Calculated properties

1. Ar diffusion along the Rh(111)/Ti-terminated TiN(111) coincidence interface, matched at 16:13 surface cells, rotated by 13.9°, TiN strained by -0.4% and -0.4%: RPBE (remark: the same calculation in r2SCAN missed its lab check; an idealized interface) energy penalty for substitutional occupancy by Ar relative to its most stable state there 0.00 eV, energy of the Ar_Rh–v_Rh pair above the most favourable Ar configuration there 0.24 eV